Simulation summary

According to ωB97X-D3(BJ), the gas-phase ligand exchange Ti(CH3)2Cp2 + SiH2Cl2 → Ti(CH3)Cp2Cl + SiH2ClCH3 has a change in entropy from reactants to products at 298 K and 1 bar of 8.3 J/(mol K) and a vibrational zero-point term in Δ_rH of 3.5 kJ/mol.
According to PBE0-D3(BJ), the gas-phase reaction Hf(NMe2)(OMe)3 → Hf(OMe)3 + NMe2 (remark: not checked against measurements) has a ΔS(298 K, 1 bar) for the reaction of 179 J/(mol K).
At the ωB97X-D3(BJ) level, the gas-phase oxidative addition Ir(hfac)(CO) + N2H4 → Ir(hfac)(NH2)2(CO) (hfac: hexafluoroacetylacetonate) shows a change in entropy from reactants to products at 298 K and 1 bar of -174.1 J/(mol K) and a vibrational zero-point term in Δ_rH of 1.3 kJ/mol.
At the ωB97X-D3(BJ) level, the metathesis reaction BBr2CH2CH3 + Zn(C2H5)2 → BBr(CH2CH3)2 + Zn(C2H5)Br in the gas phase shows a change in entropy from reactants to products at 298 K and 1 bar of -11.2 J/(mol K) and a vibrational zero-point term in Δ_rH of 3.9 kJ/mol.
According to PBE0-D3(BJ), the gas-phase reaction Ir(iPr-amd)3 + H2O → Ir(OH)(iPr-amd)2 + HiPr-amd (iPr-amd: N,N'-diisopropylacetamidinato) (remark: not checked against measurements) has a ΔS(298 K, 1 bar) for the reaction of 100 J/(mol K).
According to ωB97X-D3(BJ), the gas-phase protolysis W(NH2)Br4 + NH3 → W(NH2)2Br3 + HBr has a change in entropy from reactants to products at 298 K and 1 bar of -8.1 J/(mol K) and a vibrational zero-point term in Δ_rH of -6.4 kJ/mol.
At the ωB97X-D3(BJ) level, the gas-phase reaction MoCp2 + Si(OH)(CH3)(OSiH3)2 → MoH(OSi(CH3)(OSiH3)2)Cp2 (second reactant: a molecular model of a silanol beside a methyl; surface modeled: a low-k organosilicate) shows a change in entropy from reactants to products at 298 K and 1 bar of -236.2 J/(mol K) and a vibrational zero-point term in Δ_rH of 11.1 kJ/mol.
At the ωB97X-D3(BJ) level, the gas-phase oxidative addition Ru(acac)2(CO) + SiH2Cl2 → RuH(SiHCl2)(acac)2(CO) (acac: acetylacetonate) (remark: the bond is only partly broken in the product) shows a change in entropy from reactants to products at 298 K and 1 bar of -175.8 J/(mol K) and a vibrational zero-point term in Δ_rH of 8.1 kJ/mol.